r2SCAN meta-GGA predicts that a Zn atom (bonded to 5 O; 3.00 Å from the defect) at interstitial H (charge -1; as H on metal; nearest metals In at 1.8 Å, In at 2.0 Å, Ga at 2.7 Å, Zn at 2.7 Å and Zn at 3.0 Å) in am-InGaZnO₄ (remark: not checked against measurements; a learned potential made the glass; usually not the lowest form at this charge; includes a lasting rearrangement of the glass; without the cell's charged background, about 0.2 eV higher per unit of positive charge; with the core hole its sign may differ) has an initial-state ΔBE(Zn 1s) vs. the Zn mean in the defect-free film of -0.48 eV and an initial-state zinc 1s core-electron binding energy minus that of the same atom without the defect of 0.02 eV.